Q: What does ωB97X give for Al$_2$GaP$_2$As (space group P3m1, #156) (under uniaxial strain of +2% in the [11-20] direction)?
A: The calculated bandgap energy is 6.5 eV.

Task: estimate the PBE0 result for Al$_2$S$_3$ (space group Cc, #9).
Answer: calculated bandgap energy 4.8 eV
Experiment gives Al2S3 (wurtzite) a band gap of 4.1 eV (298 K).